First-principles data

We ran PW91 on an ultrathin sheet of CrSe4Ta3Te4 (remark: not the ground state; doubtful: it includes the strain energy of another functional's geometry) and found that its enthalpy of mixing from the two-dimensional end members Ta3CrSe8 and Ta3CrTe8 of the same structure type is 10.38 meV per atom.